Calculated properties

Task: estimate the r2SCAN+rVV10 result for Cs2NiH6 (Fm-3m).
Answer: V/N 18.2 Å^3/atom

Task: estimate the r²SCAN result for NbRuAs (P63mc).
Answer: V/N 16.2 Å^3/atom

Task: estimate the r²SCAN result for Zr5Bi3Sb (P6_3/mcm).
Answer: V/N 23.4 Å^3/atom

Q: What does r²SCAN give for WMnP2 (P-3m1)?
A: The V/N is 13.8 Å^3/atom.

Q: What does r2SCAN+rVV10 give for tetragonal potassium antimony hexafluoride (P4_2/mcm)?
A: The V/N is 16.0 Å^3/atom.

Q: What does r²SCAN give for Tl4ZnB4O9 (C2)?
A: The V/N is 15.6 Å^3/atom.

Q: What does r²SCAN give for K2ZrTeO6 (Fm-3m)?
A: The V/N is 13.0 Å^3/atom.

Q: What does r²SCAN give for PaTc2Si2 (I4/mmm)?
A: The V/N is 16.9 Å^3/atom.